Computed values

LiAgCl2 in I-42d, neutral vacant lithium site (Va_Li), 32-atom supercell
functional: DFT (PBEsol)
calculated largest energy gap near the Fermi level: 2.557 eV
calculated HOMO-LUMO gap: 0.000 eV

NbWCrMn in F-43m
functional: r2SCAN meta-GGA
electronic density of states near the Fermi level (within about 0.4 eV): 0.433 states/eV per atom

α-Al2O3, substitutional copper impurity at the aluminum site (Cu_Al), 1/16 substitution
functional: TASK
cell spin magnetic moment: 2 μ_B
maximum spin magnetic moment on a single atom: 0.979 μ_B

HfZr3O in R-3m, Se substituting for O, 1 in 7
functional: DFT (PBEsol)
energy of substitution: 4.7 eV

BaScAgS2Se in Cmcm, substitutional cadmium impurity at the silver site (Cd_Ag), 1/6 substitution
functional: r2SCAN meta-GGA
unit-cell parameter a: 4.060 angstrom
lattice constant b: 13.94 angstrom
unit cell dimension c: 10.28 angstrom
mean dopant–neighbour distance over the 4 closest atoms: 2.510 angstrom
volumetric strain based on volume per atom: 0.869 %

Mg2Nb2O7 in P-1, neutral antisite magnesium on the niobium sublattice (Mg_Nb) (6-fold site), supercell size: 44 atoms, reference: pure elements
functional: r2SCAN meta-GGA
formation enthalpy: 8.2 eV

BaMo2F8(010) slab in Immm, slab thickness = 8.3 Å
functional: HSE06 hybrid DFT
remark: not the ground state
calculated energy band gap: 3.5 eV

Ba7Sb4O in C2/m, neutral vacant barium site (Va_Ba) (site 4 of 4), supercell size: 36 atoms, reference: pure elements
functional: DFT (PBEsol)
formation enthalpy: 3.2 eV

U2SbN2(11-20) slab in P-3m1, slab thickness = 3.8 Å
functional: HSE06 hybrid DFT
remark: doubtful
calculated energy band gap: 0.5 eV

Zr3IrGa5 in P-62m, (10-10) surface, 11.5 Å film
functional: BEEF-vdW
remark: doubtful: it includes the strain energy of another functional's geometry
E_surf: 1.4 J m⁻²

La3Ga in P6_3/mmc, substitutional aluminum impurity at the gallium site (Al_Ga), 1/6 substitution
functional: r2SCAN meta-GGA
energy of substitution: 0.3 eV

Ba6PtAs2(010) slab in C2/m, slab thickness = 4.6 Å
functional: r2SCAN meta-GGA
electron affinity χ: 2.1 eV

CdZn2SeTe2 in C222
functional: DFT (PBEsol)
electronic density of states near the Fermi level (within about 0.4 eV): 0.043 states/eV per atom

ordered Ga0.2Al0.8P0.4Sb0.6 in Cm
functional: HSE03
calculated energy band gap: 1.3 eV

YbNi2P2 in I4/mmm, (100) surface, 9.6 Å film
functional: MACE-MPA-0 (machine-learned potential)
E_surf: 1.4 J m⁻²

Ti4WCo3(110) slab in P4/mmm, slab thickness = 6.4 Å
functional: r2SCAN meta-GGA
average nearest-neighbor distance ⟨dNN⟩: 2.500 angstrom
extent of the slab's atomic coordinates along the surface normal: 4.439 angstrom
min. internuclear distance: 2.368 angstrom

K2NaGaAs2, (010) film, t ≈ 7 Å, outermost K atoms replaced with Rb
functional: r2SCAN meta-GGA
ionization potential: 1.8 eV

ordered Mg0.25Cd0.25Zn0.5O in P-42m, neutral vacant zinc site (Va_Zn), 32-atom supercell
functional: DFT (PBEsol)
cell spin magnetic moment: 1.927 μ_B
maximum spin magnetic moment on a single atom: 0.234 μ_B

2H-MoTe2 in P63/mmc, Sn substituting for Mo, 1 in 8
functional: r2SCAN+rVV10
remark: doubtful: the moment doesn't fit the electron count, so bands are partly filled on this k-mesh
cell spin magnetic moment: 0.667 μ_B
maximum spin magnetic moment on a single atom: 0.178 μ_B

YGeBi in Cmcm, (001) surface, 6.2 Å film
functional: vdW-DF-cx
remark: doubtful: it includes the strain energy of another functional's geometry
E_surf: 1.0 J m⁻²

ScFe2CP in Cmcm, neutral Fe vacancy, 30-atom cell, from the pure elements
functional: r2SCAN meta-GGA
formation enthalpy: 1.9 eV

Y8Co3IrPd2 in Pm
functional: r2SCAN meta-GGA
cell volume per atom: 22 Å³ per atom

ordered GeS0.25Se0.75 in P2_1/m, sheet, 2L
functional: HSE06 hybrid DFT
electron affinity χ: 3.4 eV

ScIn2GaN4 in Cm, Cd substituting for Sc, 1 in 4
functional: r2SCAN meta-GGA
unit-cell parameter a: 10.62 angstrom
lattice constant b: 3.209 angstrom
unit cell dimension c: 5.557 angstrom
mean dopant–neighbour distance over the 6 closest atoms: 2.379 angstrom
volumetric strain based on volume per atom: 0.982 %